Q: What does r2SCAN+rVV10 give for Hf0.5Zr0.5O2:Ho (Pca2₁, 6.25% cation-site substitution, 1.56% of O sites vacant for charge balance) (σ = 0, single SQS configuration, Hf15Zr15Ho2O63)?
A: The CN_eff(Ho) is 6.4, the average bond length of Ho is 2.258 Å, the CN_eff(Hf) is 6.7, the average bond length of Hf is 2.131 Å, the CN_eff(Zr) is 6.6 and the average bond length of Zr is 2.142 Å.